Calculated properties

La8Ge3AsTe4 (space group R-3m), Se substituting for Te (site 2 of 2), 1 in 8 by r²SCAN → lattice constant a 8.962 Å, lattice constant c 22.36 Å, mean distance from the doped site to its 6 nearest neighbours 3.230 Å, change in volume per atom -1.024 %
MgV2O4 (space group I4_1/amd, no. 141), In_Mg defect, 1 in 4 by r²SCAN (remark: not the ground state) → lattice constant a 6.025 Å, lattice constant c 8.371 Å, mean distance from the doped site to its 4 nearest neighbours 2.060 Å, change in volume per atom 2.871 %
W2TiMoS8 (space group Pmm2, no. 25), P_S defect (next to 2 Mo and 1 W), 1 in 32 by r2SCAN+D3(BJ) → lattice constant a 3.201 Å, lattice constant b 12.15 Å, lattice constant c 5.589 Å, mean distance from the doped site to its 3 nearest neighbours 2.410 Å, change in volume per atom -0.098 %
In5GaN4As2 (space group P1, no. 1), P_As defect (next to 1 Ga and 3 In), 1 in 4 by r²SCAN → lattice constant a 3.706 Å, lattice constant b 6.100 Å, lattice constant c 9.900 Å, mean distance from the doped site to its 4 nearest neighbours 2.439 Å, change in volume per atom -0.908 %